PbSiGe2 (P3m1), -3% biaxial strain in the (11-20) plane / DFT-PBEsol / electronic density of states near the Fermi level (within about 0.2 eV) 0.175 states/eV per atom / strain energy 14.29 meV per atom / average in-plane normal stress (+ tensile, − compressive) -2.981 GPa
hafnium tungsten nitride (HfWN₂) (No. 187), -2.4% uniaxial strain along [0001], other dimensions held / WC / electronic density of states near the Fermi level (within about 0.2 eV) 0.370 states/eV per atom
B2 AlRu / DFT-PBEsol / electronic density of states near the Fermi level (within about 0.2 eV) 0.791 states/eV per atom / Fermi velocity averaged over the Fermi surface 5.594 10⁵ m/s
intermetallic MnFeNi₆ (No. 225) / DFT-PBE / electronic density of states near the Fermi level (within about 0.2 eV) 0.715 states/eV per atom / electron spin polarization in an energy window around EF -38.34 % / largest local spin magnetic moment μ_spin 3.228 μ_B
intermetallic Ti₂CuAl₃ (No. 8) / DFT-PBEsol / electronic density of states near the Fermi level (within about 0.2 eV) 0.738 states/eV per atom
purple plague (AuAl₂) (No. 225), -1% uniaxial strain along [111] / DFT (r2SCAN) / electronic density of states near the Fermi level (within about 0.2 eV) 0.294 states/eV per atom / Fermi velocity averaged over the Fermi surface 11.11 10⁵ m/s / strain energy 0.937 meV per atom / tension-positive uniaxial stress -1.583 GPa
cubic PbVO₃ (No. 221) / PW91 / electronic density of states near the Fermi level (within about 0.2 eV) 0.369 states/eV per atom
ScVSiGe (No. 26) / SCAN / electronic density of states near the Fermi level (within about 0.2 eV) 0.350 states/eV per atom
intermetallic RhCo₂Ni (No. 25) / DFT-PBE / electronic density of states near the Fermi level (within about 0.2 eV) 1.015 states/eV per atom / Fermi velocity averaged over the Fermi surface 2.700 10⁵ m/s / electron spin polarization in an energy window around EF -42.57 % / largest local spin magnetic moment μ_spin 1.885 μ_B
intermetallic FeCo (No. 221), on the lattice of TiCo / DFT-PBE (remark: doubtful) / electronic density of states near the Fermi level (within about 0.2 eV) 0.612 states/eV per atom / Fermi velocity averaged over the Fermi surface 4.286 10⁵ m/s / electron spin polarization in an energy window around EF -46.00 %
gallium sulfide (GaS) (No. 225) / PBE+D3(BJ) / electronic density of states near the Fermi level (within about 0.2 eV) 0.416 states/eV per atom / Fermi velocity averaged over the Fermi surface 8.739 10⁵ m/s
intermetallic AuZn₂Sn₂ (No. 37) / DFT-PBE / electronic density of states near the Fermi level (within about 0.2 eV) 0.395 states/eV per atom